DD-r²SCANH predicts that MnAlF5 (Immm) (+2.4% biaxial strain in the (100) plane, other dimensions held) has a theoretical bandgap of 9.75 eV.

PBEsol predicts that Ca2Sr2Sb2S (I4/mmm, No. 139) has a Debye temperature from elastic constants of 269.8 K.

PBEsol gives Al3In4N2Sb5 (R3m, No. 160) a min. optical phonon freq. at Γ (imag. as negative) of -166.5 cm-1.

r2SCAN predicts that Ga6P5As (P-4m2, No. 115) has a volume of 20.6 A^3/atom.